Computed values

[DFT-r2SCAN] monoclinic Fe2La3C6 in P2_1/m: electron occupation of the 5d subshell per lanthanum atom = 1.9, EF-referenced center of mass of the occupied La 5d partial DOS = -3.53 eV, electron occupation of the 4f subshell per lanthanum atom = 0.2, EF-referenced center of mass of the occupied La 4f partial DOS = -2.38 eV, electron occupation of the 3d subshell per iron atom = 6.6, EF-referenced center of mass of the occupied Fe 3d partial DOS = -2.69 eV
[r2SCAN+rVV10] triclinic SrInBF6 in P1: electron occupation of the 2p subshell per fluorine atom = 5.6, occupied F 2p band centre relative to the VBM = -4.89 eV
[r2SCAN+U] monoclinic CrFeYO5 in P2_1/c: electron occupation of the 4d subshell per yttrium atom = 1.1, occupied Y 4d band centre relative to the VBM = -3.58 eV, electron occupation of the 3d subshell per iron atom = 5.7, occupied Fe 3d band centre relative to the VBM = -5.89 eV, electron occupation of the 3d subshell per chromium atom = 3.9, occupied Cr 3d band centre relative to the VBM = -3.40 eV
[DFT-r2SCAN] orthorhombic Al6Cu5Zr3 in Pmmn: electron occupation of the 4d subshell per zirconium atom = 3.2, EF-referenced center of mass of the occupied Zr 4d partial DOS = -2.02 eV, electron occupation of the 3d subshell per copper atom = 9.7, EF-referenced center of mass of the occupied Cu 3d partial DOS = -3.71 eV, electron occupation of the 3p subshell per aluminum atom = 2.5, EF-referenced center of mass of the occupied Al 3p partial DOS = -3.28 eV